Computed values

crystal  space group  system  functional  remark  result
InGaAsSb  P4mm  +1.5% biaxial strain in the (001) plane  optPBE-vdW  -  density of states N(E) averaged over approximately EF ± 0.2 eV 0.395 states/eV per atom; Fermi-surface average of vF 7.462 10⁵ m/s; E(ε) − E(0) 2.553 meV/atom; mean biaxial stress (tension positive) 1.003 GPa
IrNbTa2  Fm-3m, cubic  -  r²SCAN  -  bulk resistivity at room temperature 14.4 uOhm cm
CaGaAlSe4  Cmcm  -  HSE06  -  ΔHf -1.19 eV atom⁻¹
SnPb2SiO8  C2/m  -  MS-PBEl  doubtful: it includes the strain energy of another functional's geometry  ΔHf -1.27 eV atom⁻¹
AuLi4NI2  Immm, orthorhombic  -  rev-vdW-DF2  -  ΔHf -0.89 eV atom⁻¹
BiInNa2  Cmcm, orthorhombic  -  PBEsol  -  ΔHf -0.20 eV atom⁻¹
NiSi2  Fm-3m  -  MACE-MPA-0 (machine-learned potential)  -  lowest zone-center optical phonon frequency (negative if imaginary) 262.5 cm^-1
SnCuPd2  I4/mmm, tetragonal  -  MACE-MPA-0 (machine-learned potential)  -  ΔHf -0.41 eV atom⁻¹
In2Te  C2/m  -1.5% biaxial strain in the (001) plane  SOGGA  -  volume 28.2 Å3/atom
Zr2CS MAX phase  P63/mmc  -3% biaxial strain in the (10-10) plane  revTPSS  -  density of states N(E) averaged over approximately EF ± 0.2 eV 0.179 states/eV per atom
GaIn5As2Sb4  C2, monoclinic  -  HISS  -  theoretical Eg 0.55 eV
GeTeI  P-1, triclinic  -  GW (G₀W₀@r²SCAN)  -  theoretical Eg 0.88 eV
Hg2Ge2P3Sb  C2  on the lattice of Cd2Ge2P3Sb  r²SCAN  -  lowest zone-center optical phonon frequency (negative if imaginary) 29.50 cm^-1
SnInF5  Immm, orthorhombic  (001) biaxial strain, ε∥ = +1.5%, ε⊥ = 0  r²SCAN  without LO-TO splitting  highest-frequency Γ mode without LO–TO splitting 574 cm^-1
SnGe4Pb7  P3m1, trigonal  -  HISS  -  volume 28.0 Å3/atom
CsBiSTe  R3m  -  SevenNet-l3i5 (machine-learned potential)  -  bulk modulus K 26 GPa